Calculated properties

| Crystal | Space group | System | Functional | Remark | Result |
|---|---|---|---|---|---|
| Ti2HfCN2 | I4/mmm | - | PBE | - | DOS within ~0.2 eV of EF 0.384 states/eV per atom; modulus of rigidity (Hill average) 184.2 GPa; Young's modulus E in the Hill approximation 446.0 GPa; C11 471.2 GPa; C12 156.7 GPa; C13 117.5 GPa |
| Li2GaPTe | - | film with its surfaces parallel to the (110) planes, ≈10-Å-thick layer with the outermost Li substituted by Na, indices in the ordered crystal's lattice basis | revPBE | doubtful | DOS within ~0.2 eV of EF 0.125 states/eV per atom |
| titanium mononitride | - | (0 0 1) surface, t_film = 8.4 Å | PBE | - | DOS within ~0.2 eV of EF 0.555 states/eV per atom |
| monoclinic MoReS4 | Cm | freestanding sheet, 1L | vdW-DF-cx | - | DOS within ~0.2 eV of EF 0.506 states/eV per atom |
| Hf2SSe2Te | Cm | sheet, 1 layer | PBE+D3(BJ) | doubtful: differences from other cells or methods may come from unequal k-meshes, smearings or other settings | DOS within ~0.2 eV of EF 0.100 states/eV per atom |
| monoclinic NbMoS4 | C2/m | freestanding sheet, 1L | LDA | - | DOS within ~0.2 eV of EF 0.510 states/eV per atom |
| tetragonal NiCu2 | I4/mmm | (0 0 1) surface, t_film = 15.8 Å | PBE | doubtful | DOS within ~0.2 eV of EF 0.658 states/eV per atom |
| HfTaNbC3 | Imm2 | (010) surface, 4.5 Å film | rev-vdW-DF2 | - | DOS within ~0.2 eV of EF 0.384 states/eV per atom |
| orthorhombic TiMoCo | Ima2 | (0 1 0) surface, t_film = 11.7 Å | PBEsol | - | DOS within ~0.2 eV of EF 1.187 states/eV per atom |
| hexagonal MoIr | P-6m2 | (11-20) surface, t_film = 5.5 Å | SCAN | - | DOS within ~0.2 eV of EF 1.027 states/eV per atom |
| gold dioxide | - | film with its surfaces parallel to the (001) planes, thickness of about 7 Å, with substitution of the outermost Au by Cu | revPBE | - | DOS within ~0.2 eV of EF 1.951 states/eV per atom |
| θ-tantalum mononitride | - | (11-20) surface, t_film = 5.9 Å | r2SCAN | - | DOS within ~0.2 eV of EF 0.539 states/eV per atom |
| Ti2SiGe | - | film with its surfaces parallel to the (010) planes, ~7 Å thick, indexed on the ordered crystal's axes | LDA | - | DOS within ~0.2 eV of EF 0.756 states/eV per atom |
| tetragonal LaAuAl3 | I4mm | (1 0 0) surface, t_film = 8.8 Å | PBE | - | DOS within ~0.2 eV of EF 0.641 states/eV per atom |
| rhombohedral bismuth | - | (11-20) surface, t_film = 4.6 Å | PBE | - | DOS within ~0.2 eV of EF 0.342 states/eV per atom |
| SrCu2N2 | P2/m | (110) surface, 10.0 Å film | PBEsol | - | DOS within ~0.2 eV of EF 0.693 states/eV per atom |